According to DFT-r2SCAN, ZrMo3N4 (No. 164) (external pressure of 3 GPa) has a cell volume per atom of 10 Å3/atom.
At the DFT (LDA) level, KLaCr2O6 (P4/mmm) (at 8 GPa) shows an electronic DOS in a window of about ±0.2 eV centered on the Fermi energy of 0.515 states/eV per atom, a spin polarisation near the Fermi level of 95.48 % and a max. atomic spin moment ms of 1.970 μB.
At the DFT-PBEsol level, YHf2Zr (P-6m2) shows a Debye temperature derived from elastic moduli of 259.9 K.
According to PBE+U, NaCrV2O7 (P2/c) has a cell volume per atom of 13 Å3/atom.